{"compound": "gaseous GaH3(SMe2)", "method": "PBE0-D3(BJ)", "d_min(Ga-H), central atom to ligand [Å]": 1.561, "maximum centre–ligand Ga–H bond distance [Å]": 1.572, "Ga-L bond length (L bound through S) [Å]": 2.481, "IAO atomic charge at the Ga centre [e]": 0.19, "QTAIM charge on the central Ga [e]": 1.14}